DFT results

Within HSE06 + SOC, electrons in rhombohedral Bi2Ge2Te5 (R3m) is found to have a Seebeck coefficient at 300 K (doping 1e+18 per cm³) of 49 μV/K, a Seebeck coefficient at 300 K (doping 1e+19 per cm³) of 34 μV/K, a Seebeck coefficient at 300 K (doping 1e+20 per cm³) of -83 μV/K and a Seebeck coefficient at 300 K (doping 1e+21 per cm³) of -45 μV/K.